Computed values

Compound & Case & Method & Remark & O 1s binding energy (referenced to the vacuum level of the adsorbate-free surface, calibrated to one measured line) [eV] & O 1s core-level shift with respect to the substrate line [eV] & Initial-state term of ΔE_B(O 1s) relative to the substrate line [eV] & O 1s core-level shift from the substrate line (final-state part only) [eV] \\
\hline
hydroxylated m-HfO2(-111) with 2.3 terminal OH, 2.3 bridging OH and 2.3 H2O per nm² & surface O atom (bonded to H and Hf, and to Al of the adsorbate; 0.2 Å below the adsorbate-free surface's top heavy atom) beside the adsorbed product of the step O-H* + AlMe3 → O-AlMe2* + CH4, coverage = 0.76/nm2 & r2SCAN ΔSCF on r2SCAN+rVV10 geometries & its lab check passed, but had no case like this; the product may have lower forms & 536.97 & 2.23 & 0.97 & 1.26 \\